We ran DFT-r2SCAN on RbLiTiO3 [Cmcm] and found that its electron band mass is 2.13 m₀.